Calculated properties

compound	system	theory	remark	harmonic wavenumber [cm-1]	harmonic wavenumber with D in place of H [cm-1]
α-cristobalite SiO2(101) with 4.9 single silanols per nm²	band of the S-H stretch of weakly hydrogen-bonded SH bonded to Mo (one mode per cell) at the reacting site after the step O-MoOCl3* + H2S → O-MoOCl2(SH)* + HCl (earlier: MoOCl4 binds at O-H and loses Cl as HCl), 1.6 nm² cell	r2SCAN+rVV10	such values missed their lab check in r2SCAN+rVV10; the product may have lower forms	2625	1884